{"formula": "fluorine-functionalized amorphous HfO2 at a coverage of 6.7 F/nm²", "case": "bis(ethylcyclopentadienyl)ruthenium adsorbed on a full inhibitor layer of aniline (bound by aniline → aniline*; 3.3 per nm²), in-plane cell area 1.19 nm²", "xc": "optB88-vdW//r2SCAN+rVV10", "remark": "not checked against measurements; one patch of a glass that a learned potential made; the slab has a lower form", "ΔE_ads for the molecularly adsorbed state (negative = stable) [eV]": -1.08}
{"formula": "amorphous SiO2 surface with an OH density of 4.1 nm⁻²", "case": "TiBr4 adsorbed on a full inhibitor layer of (dimethylamino)trimethylsilane (bound by SiMe3(NMe2) + H* → SiC3H9* + C2H7N; 2.8 per nm²), in-plane cell area 1.45 nm²", "xc": "rev-vdW-DF2//r2SCAN+rVV10", "remark": "not checked against measurements; one patch of a glass that a learned potential made; the slab has a lower form", "ΔE_ads for the molecularly adsorbed state (negative = stable) [eV]": -0.41}
{"formula": "clean TiN(100)", "case": "reaction LaCp3 → La(C5H5)2* + C5H5* (LaCp3 = tris(cyclopentadienyl)lanthanum) at a full inhibitor layer of aniline (bound by aniline → C6H6N* + ½ H2; 4.5 per nm²), in-plane cell area 1.78 nm²", "xc": "rev-vdW-DF2//r2SCAN+rVV10", "remark": "not checked against measurements; a surface atom is drawn up, over an unknown barrier; from a constrained structure, not a true saddle; its electronic state is in doubt", "activation barrier from the adsorbed state [eV]": 8.08}
{"formula": "clean tungsten (110) surface", "case": "reaction [C4H9S]* + MoCp2H2 → H* + [C4H9S]MoH(C5H5)2 (MoCp2H2 = bis(cyclopentadienyl)dihydridomolybdenum) at a full inhibitor layer of butanethiol (bound by BuSH → C4H9S* + ½ H2; 6.1 per nm²), A = 1.48 nm², P = 10 Pa", "xc": "transition-state theory on r2SCAN+rVV10", "remark": "not checked against measurements; from a constrained structure, not a true saddle; with estimated vibrations", "base-10 logarithm of the Arrhenius A factor for reaction from the adsorbed precursor state in s⁻¹ at 250 °C": 12.2, "log10 of the forward rate constant from the adsorbed state (s⁻¹) at 250 °C": -47.5}